First-principles data

Crystal; System; Functional; Remark; Average length of the bonds undergoing the stretching vibration [Å]
fully H-covered Si(110) surface (one terminal H per first-layer Si); band of the symmetric Mo-O stretch of O bonded to Mo (one mode per cell) at the reacting site after the step Si-H* + MoO2Cl2 → Si-MoO2Cl* + HCl, 1.3 nm² cell; rev-vdW-DF2; the product may have lower forms; 1.698
amorphous SiO2 with 4.1 OH/nm²; "band of the O-H stretch of hydrogen-bonded OH bonded to Si (the 3rd highest in wavenumber of 3 such; one mode per cell) at the reacting site before the step O-H* + HfCl4 → O-HfCl3* + HCl, 1.5 nm² cell"; rev-vdW-DF2; one small patch, and a learned potential made the glass; 0.985